MgFeO₃ (R3̄), under biaxial strain of +1.5% in the (0001) plane by r2SCAN+rVV10 → DOS near E_F (about ±0.2 eV) 0.582 states/eV per atom, degree of spin polarisation around E_F -100 %, largest single-site spin moment (m_max) 1.776 μB